{"compound": "inverse spinel Zn₂SnO₄", "space_group": "P4₁22, #91", "system": "N_O center, Wyckoff position 8d at (0.26, 0.48, 0.99)", "method": "r2SCAN with HSE06 band edges", "ZPL position for hole capture by a center of charge -1 [eV]": 1.98, "lattice relaxation energy for hole capture by the -1 charge state [eV]": 0.63, "⟨ħω⟩ (h⁺ capture, initial q = -1) [meV]": 48, "lower-bound estimate of the Huang–Rhys parameter S for hole trapping in charge state -1": 13.3, "classical NMP hole-capture barrier (initial charge state -1) [eV]": 0.72, "emission peak energy for radiative hole capture in charge state -1 [eV]": 1.35}